When a free-standing (001) film of 7 cation layers cut from tetragonal (P42/nmc) HfO2 (indexed on a 3.6 × 3.6 × 5.2 Å cell, bare) is calculated with one-shot HSE06 on r2SCAN+rVV10 orbitals and geometries (remark: not checked against measurements; the k-mesh can miss a band edge), the ionisation energy (mean of both faces) is 8.46 eV, the mean electron affinity of the two faces is 2.98 eV and the theoretical energy gap (counting any surface states) is 5.5 eV.
We ran r2SCAN+rVV10 on a freestanding (100)-oriented monoclinic ZrO2 (P21/c) thin film with a thickness of 6 cation layers (with 1 × (O replaced by NH) on each face per 28 Å² cell) (remark: the same calculation in HSE06 missed its lab check; sensitive to the arrangement of H; the k-mesh can miss a band edge) and found that its depth of the bulk valence band maximum below the average of the two surface vacuum levels is 6.34 eV.
We ran one-shot HSE06 on r2SCAN+rVV10 orbitals and geometries on a freestanding (110)-oriented monoclinic Hf0.5Zr0.5O2 (P21/c) thin film with a thickness of 8 cation layers (Hf and Zr in alternate planes, with 2 H2O taken up on each face per 38 Å² cell) (remark: this method missed its lab check; sensitive to the arrangement of H; the k-mesh can miss a band edge) and found that its depth of the bulk valence band maximum below the average of the two surface vacuum levels is 6.54 eV.